1. TeSe₃O [P1, No. 1]: r2SCAN effective mass of electrons 1.10 m_0
2. Cu₃AgBr₄ [P4̄3m, No. 215]: r2SCAN+D3(BJ) effective mass of electrons 0.19 m_0
3. Te₄Bi₃AsSe₂ [Cm, No. 8]: HSE06+D3(BJ) effective mass of electrons 0.13 m_0
4. Ca₂BiInS₅ [Cmc2₁, No. 36]: r2SCAN effective mass of electrons 0.31 m_0
5. RbVOBr₂Cl₂ [C2, No. 5]: r2SCAN (remark: doubtful) effective mass of electrons 3.10 m_0
6. Ca₃ZnN₂O [P4/mmm, No. 123]: PBEsol effective mass of electrons 1.02 m_0
7. LaTlSe2 [P63/mmc]: MN15-L effective mass of electrons 0.61 m_0
8. K2LiIrBr6 [P-3m1]: PBEsol effective mass of electrons 0.88 m_0
9. SnPbGe₄S₂Te₄ [Cm, No. 8]: r2SCAN (remark: doubtful) effective mass of electrons 0.23 m_0
10. RbRhO₂ [R3̄m, No. 166]: LAK (remark: doubtful) effective mass of electrons 1.86 m_0
11. PbLaO₂F [P2₁/m, No. 11]: PBEsol (remark: doubtful) effective mass of electrons 0.92 m_0
12. Mg₂FeH₆ [Fm3̄m, No. 225], at 10 gigapascals: PBEsol effective mass of electrons 0.89 m_0
13. Be₂Si₂P₃As [C2, No. 5]: mTASK effective mass of electrons 0.33 m_0
14. SrCaAl₄O₈ [F4̄3m, No. 216]: MGGAC effective mass of electrons 0.37 m_0
15. SnSi₄C₅ [I4̄m2, No. 119]: GFN1-xTB (tight binding) effective mass of electrons 0.43 m_0
16. CsLiZrBr₄Cl₂ [C2, No. 5]: rev-vdW-DF2 (remark: doubtful) effective mass of electrons 3.26 m_0